DD-RSH-CAM predicts that Sr on Si's site in 3C-SiC [F-43m] has a most positive stable charge state of 2 e.